AlBPSb in P3m1, no. 156 by TASK => theoretical band gap Eg 1.1 eV
TiMoS2Te2 in P-6m2 by LDA => theoretical band gap Eg 0.0 eV
ordered ZnS₀.₆Te₀.₄ in R3m, no. 160 by HISS+SOC => theoretical band gap Eg 1.2 eV
B2 ScAl in Pm-3m by r²SCAN => theoretical band gap Eg 0.0 eV
ZrNi₂Si₂ in I4/mmm, no. 139, -2.25% (110) biaxial strain by HSE12s => theoretical band gap Eg 0.0 eV
La₂Sb in P4/nmm, no. 129 by HSE => theoretical band gap Eg 0.0 eV [measured: La2Sb (I4/mmm): band gap 0 eV (a metal, no gap)]
Ti₂NbSe₆ in R3̄, no. 148 by HSE06+D3(BJ) => theoretical band gap Eg 0.0 eV
TiRuPtCu in Pmmm, no. 47 by WC => theoretical band gap Eg 0.0 eV
ZrVWSi₆ in Fmm2, no. 42 by HSE => theoretical band gap Eg 0.0 eV
InGeS₃ in P3̄1m, no. 162 by PBEsol+D3 => theoretical band gap Eg 0.8 eV
hexagonal MnCoGe, ε = +3% along [112̄0], all other strain components zero by PBEsol+DMFT => theoretical band gap Eg 0.0 eV
BaCoAsO₆ in P312, no. 149, in the BaRhAsO₆ lattice by HISS => theoretical band gap Eg 2.2 eV
Ca₂PdInN in P4/mmm, no. 123 by HSE => theoretical band gap Eg 0.0 eV
Pt₄Pd₅Au₃ in Cm, no. 8 by HSE12 => theoretical band gap Eg 0.0 eV
SrMg₂AsBi in P3m1, no. 156 by WC => theoretical band gap Eg 0.4 eV
YScV₂O₈ in I4̄, no. 82 by DD-RSH-CAM => theoretical band gap Eg 5.3 eV
NaRhTe₂ in P3̄m1, no. 164 by r2SCAN+rVV10 => theoretical band gap Eg 0.4 eV
RbAu3Si in R3m by PBE0 (remark: doubtful) => theoretical band gap Eg 0.9 eV
CdI2-type SiS2 in P-3m1, +1% uniaxial strain along [11-20] by HSE06+D3(BJ) => theoretical band gap Eg 2.1 eV
KZn₂GaSe₄ in I4̄, no. 82 by M08-HX => theoretical band gap Eg 3.9 eV
Na₂AgCl₃ in Immm, no. 71 by rMGGAC => theoretical band gap Eg 3.4 eV
orthorhombic NiGe, +1.6% (010) biaxial strain by r²SCAN => theoretical band gap Eg 0.0 eV
AgGaZn5 in P4/mmm by HISS+SOC => theoretical band gap Eg 0.0 eV
MgRuPdIn in F4̄3m, no. 216 by HSE => theoretical band gap Eg 0.0 eV